Computed values

compound & symmetry & case & method & remark & surface energy [J m⁻²] \\
\hline
trigonal CaY₂Te₃ & P3̄m1 & (112̄0) surface, 10.9 Å thick film & optB88-vdW & doubtful: it includes the strain energy of another functional's geometry & 0.86 \\